Simulation summary

Formula; Space group; System; Theory; Remark; Substitution energy [eV]
AlAsO4 (aluminum arsenate); Cmmm, #65; F substitutional on O (F_{O}) (next to 2 Al and 1 As), 1 in 32; r2SCAN; -; 0.53
MoPt9In2; P4/mmm, #123; Zn substitutional on Pt (Zn_{Pt}) (site 3 of 4), 1 in 18; OFR2; doubtful: it includes the strain energy of another functional's geometry; 0.04
CuGe2As3; Cc, #9; Al substitutional on Ge (Al_{Ge}) (site 1 of 2), 1 in 12; LDA; doubtful: it includes the strain energy of another functional's geometry; -0.82
BaLaZn2Si2; P-3m1; Cd substituting for Zn, 1 in 8; HSE06; doubtful: it includes the strain energy of another functional's geometry; 0.36
delta′-niobium nitride; -; Ti substitutional on Nb (Ti_{Nb}), 1 in 18; PBEsol; -; -1.07
Cd5STe4; Cm; P substituting for Te (site 2 of 4), 1 in 12; PBEsol; -; 1.33
Mg5YPt; Cmcm, #63; Ca substitutional on Mg (Ca_{Mg}) (10-fold site), 1 in 30; LDA; doubtful: it includes the strain energy of another functional's geometry; 0.03
Na3TaS4 (sodium tetrathiotantalate); I-42m, #121; Nb substitutional on Ta (Nb_{Ta}), 1 in 5; r2SCAN+rVV10; doubtful: it includes the strain energy of another functional's geometry; 0.22
Cu2ZnSiSe4 (copper zinc silicon selenide); Pmn2_1, #31; In substitutional on Zn (In_{Zn}), 1 in 4; LDA; doubtful: it includes the strain energy of another functional's geometry; 1.28
Sc3C2; R-3c; Hf substituting for Sc, 1 in 18; vdW-DF3-opt2; doubtful: it includes the strain energy of another functional's geometry; -0.21
AlB2-type vanadium diboride; P6/mmm, #191; Ta substitutional on vanadium (Ta_{V}), 1 in 8; BEEF-vdW; -; 0.45
Hf3Cu4Si2; P-62m, #189; Ag substitutional on Cu (Ag_{Cu}) (12-fold site), 1 in 12; PBEsol; -; 0.55
2H-ScCuO2; P63/mmc; Ir substituting for Sc, 1 in 8; HSE06; -; 8.04
L12 titanium trialuminide; Pm-3m, #221; Pd substitutional on Ti (Pd_{Ti}), 1 in 8; MACE-MPA-0 (machine-learned potential); -; 0.51
Ti2MnFePt2Al2; P-4m2, #115; Co substitutional on Fe (Co_{Fe}), 1 in 4; PBEsol; -; -0.12
HfSn3S2Se6; Pm, #6; I substitutional on S (I_{S}) (next to 1 Hf and 2 Sn), 1 in 4; rVV10; -; -0.32
MgSn2; R32, #155; In substitutional on Mg (In_{Mg}), 1 in 8; BEEF-vdW; doubtful: it includes the strain energy of another functional's geometry; 0.13
Ti3Ni4; R-3, #148; Lu substitutional on Ti (Lu_{Ti}), 1 in 12; HSE06; -; 0.25
Ag2CuSiS4; I-4; In substituting for Si, 1 in 4; r2SCAN; -; 1.17
SnGe8Si3; P3m1, #156; As substitutional on Ge (As_{Ge}) (site 1 of 8), 1 in 32; OFR2; doubtful: it includes the strain energy of another functional's geometry; 0.42
Ba3NiO4; R-3c, #167; Cr substitutional on Ni (Cr_{Ni}), 1 in 4; r2SCAN; doubtful: two programs disagree under PBEsol; -1.30
Mg4La2PdAu; Amm2; Pt substituting for Au, 1 in 4; PBEsol; -; -0.72
CaAsSe3; P1, #1; Sb substitutional on Se (Sb_{Se}) (site 4 of 6), 1 in 18; r2SCAN; -; 1.41
La4PoTe3; Pm-3m; Bi substituting for Po, 1 in 4; LDA; doubtful; 0.22